DFT results

Q: What does r2SCAN+D3(BJ) give for MgGa2Se4 [R-3m]?
A: The mean electron mass is 0.14 electron masses.

Task: estimate the rVV10 result for YHSe2 [Pmn2_1, No. 31].
Answer: mean electron mass 0.89 electron masses

Q: What does v2-sregTM give for LiYTe2 [P3m1, No. 156]?
A: The mean electron mass is 0.67 electron masses.

Q: What does BEEF-vdW give for Ag2CaSiSSe3 [Cm]?
A: The mean electron mass is 0.20 electron masses.

Q: What does MGGAC give for CuInSe2 [I-42m, No. 121]?
A: The mean electron mass is 0.31 electron masses.
Experimentally, CuInSe2 (I-42d) has an electron mass of 0.09 m_e (n-type).

Task: estimate the LDA result for RbKSb2S4 [C2].
Answer: mean electron mass 0.58 electron masses

Task: estimate the HISS result for In2Ge2S7 [C2/m, No. 12] (remark: doubtful: it relaxed to a cell whose proportions differ from the given one's by over 8%).
Answer: mean electron mass 0.16 electron masses

Q: What does optB88-vdW give for SnHfSSe3 [P3m1]?
A: The mean electron mass is 0.42 electron masses.

Q: What does TASK give for KGeAs [P6_3mc, No. 186]?
A: The mean electron mass is 0.13 electron masses.

Q: What does r2SCAN+rVV10 give for Ga2Br4ICl [Cm, No. 8]?
A: The mean electron mass is 0.91 electron masses.

Task: estimate the r2SCAN+D3(BJ) result for HgTeSeS [C2/m, No. 12] (remark: doubtful).
Answer: mean electron mass 0.26 electron masses

Task: estimate the r2SCAN result for BaSr5Si2O10 [Fmm2].
Answer: mean electron mass 0.44 electron masses

Task: estimate the HLE16 result for LiCaN [P4_2/mmc, No. 131].
Answer: mean electron mass 0.41 electron masses

Task: estimate the LDA result for Ag2GaBS4 [I-4].
Answer: mean electron mass 0.19 electron masses

Task: estimate the PBEsol result for BaSrAuAs [F-43m, No. 216].
Answer: mean electron mass 0.12 electron masses

Q: What does optB88-vdW give for Hf2SnS3Se3 [P3m1, No. 156] (remark: doubtful: the gap is so narrow that the bands may be inverted)?
A: The mean electron mass is 0.49 electron masses.

Task: estimate the TASK result for Ca2SbH [P4/nmm, No. 129].
Answer: mean electron mass 0.50 electron masses

Task: estimate the mBJ result for YSc2InN4 [P4/mmm, No. 123].
Answer: mean electron mass 0.26 electron masses

Q: What does HSE06 give for LaGeNO2 [Imma, No. 74]?
A: The mean electron mass is 0.56 electron masses.

Q: What does PBEsol give for LiLa2NbO6 [R3, No. 146] (remark: doubtful)?
A: The mean electron mass is 2.09 electron masses.

Task: estimate the PBEsol result for MgPb2ZnTe4 [R3m, No. 160].
Answer: mean electron mass 0.45 electron masses

Q: What does TM give for Zn2SnGeN4 [Pc, No. 7]?
A: The mean electron mass is 0.11 electron masses.

Q: What does PBEsol give for MgCdZn2Te4 [P-42m, No. 111]?
A: The mean electron mass is 0.10 electron masses.

Task: estimate the MS-B86bl result for CdBeSSe [P3m1].
Answer: mean electron mass 0.24 electron masses

Task: estimate the PBEsol result for Rb2NbSeBr5 [I4mm, No. 107] (remark: doubtful).
Answer: mean electron mass 1.17 electron masses

Task: estimate the PBEsol result for KSrRhH6 [F-43m, No. 216].
Answer: mean electron mass 0.59 electron masses

Task: estimate the HSE06 result for Mg4ZnSe5 [I4/m].
Answer: mean electron mass 0.30 electron masses

Task: estimate the r2SCAN result for RbRhS2 [P-3m1, No. 164].
Answer: mean electron mass 0.46 electron masses

Q: What does HSE06+D3(BJ) give for GaAlTe3 [Cmc2_1, No. 36]?
A: The mean electron mass is 0.38 electron masses.

Q: What does HISS give for CuAlSnS4 [I-4, No. 82]?
A: The mean electron mass is 0.31 electron masses.

Task: estimate the MS1 result for Al5Bi3Se3 [Pmm2].
Answer: mean electron mass 0.10 electron masses

Task: estimate the HSE06+D3(BJ) result for HfZrTiS6 [Cm, No. 8] (remark: doubtful).
Answer: mean electron mass 0.64 electron masses